ZnSeO4 in Pmn21, no. 31 / r2SCAN+SOC / spin splitting of the valence band: 0.00 meV / spin-orbit-induced spin splitting in the conduction band: 0.00 meV
SrYbH2Cl2 in P4mm / r²SCAN / magnitude of CQ(H): 0.0028 MHz / highest-frequency H NQR line: 0.0022 MHz
Fe4InSb12 (iron indium antimonide) in Im-3, no. 204 / r²SCAN / density of states at the Fermi level with spin-orbit coupling: 0.21 per eV per atom
NaBa2AgH6 (sodium barium silver hydride) in Fm-3m, no. 225 / r2SCAN shifted to the HSE06 gap / α_dir(589 nm): 3.4 per μm / theoretical maximum power conversion efficiency of a 0.5 μm thick solar cell from direct absorption: 22.3 %